Simulation summary

Si: the Si(001) surface with 1 Br, 1 P and 1 Si added, structure 84101e; PBEsol; E − E_start -1.44 eV